Computed values

| Crystal | Case | Method | Remark | Result |
|---|---|---|---|---|
| V_O–H pair near the amorphous SiO₂/β-Ga₂O₃(2̄01) heterointerface | β-Ga₂O₃, 1.0 Å from interface 1 | r²SCAN | one site in one model; a metastable level in HSE06; the passivant doesn't stay bonded at the defect; the defect moves or rebonds away from this site; its depth differs with its charge; the same calculation in HSE06 missed its lab check | (+2/+1) defect level above EV of β-Ga₂O₃ 1.21 eV |
| Ga vacancy near the interface of amorphous Al2O3 on β-Ga2O3(-201) | β-Ga₂O₃, 2.3 Å from interface 1 | r²SCAN | one site in one model; a metastable level in HSE06; includes a wider rearrangement of the stack; the same calculation in HSE06 missed its lab check | (+1/0) defect level above EV of β-Ga₂O₃ 0.96 eV |